DFT results

Within RPBE, NaAuHg (P-6m2) (remark: without LO-TO splitting) is found to have a highest-frequency Γ mode without LO–TO splitting of 166 1/cm.

Within PET-OMAD-S (machine-learned potential), InGaPAs (P3m1) (biaxial ε∥ = -2.4%, (0001) plane) (remark: without LO-TO splitting) is found to have a highest-frequency Γ mode without LO–TO splitting of 319 1/cm.